{"formula": "interstitial H in a non-crystalline In-Sn-Zn mixed oxide (In:Sn:Zn = 1:1:1 by moles of metal)", "case": "per-site values, averaged", "xc": "HISS", "remark": "a learned potential made the glass; not checked against measurements; some of its traps are shallow in r2SCAN, and may ionise in a larger cell", "relative energy of OH beside two trapped electrons with respect to the hydride (q = -1) [eV]": -0.39}